{"formula": "Ta-O bond breaking by HF2⁻(aq) in Ta2O5 modeled as a TaO(OH)2-OTaO(OH)2 cluster", "case": "no extra explicit waters, [etchant] = 1 mol/L, route where the incoming group first coordinates the metal", "xc": "ωB97M-V/SMD//B3LYP-D4", "remark": "this method missed its lab check; no saddle was found, so a constrained structure stands in for it; includes the metal's uptake of water; the metal may hold too few waters; with so few waters the separated reactants lie too high, so the etchant seems too reactive; forms with a further bridge, which can be much lower, were left out", "electronic energy change from the separated reactants to transition state 3 (Ta-O bond dissociation) [kJ mol⁻¹]": -116.3}
{"formula": "the aqueous cleavage of the Zr-O bond of Zr(OH)3-OZr(OH)3 (a cluster model of ZrO2) by HF", "case": "1 further explicit water, etchant at 1 mol/L, a path on which the metal first binds the new group", "xc": "ωB97M-V/SMD//B3LYP-D4", "remark": "this method missed its lab check; no saddle was found, so a constrained structure stands in for it; includes the metal's uptake of water; the metal may hold too few waters; forms with a further bridge, which can be much lower, were left out", "electronic energy change from the separated reactants to transition state 3 (Zr-O bond dissociation) [kJ mol⁻¹]": -76.2}